CuAu-ordered AlGaAs2, -0.5% uniaxial strain along [100]; DFT-LDA; average volume per atom 22.1 Å^3/atom
RhPt (space group R-3m); DFT-LDA; average volume per atom 14.1 Å^3/atom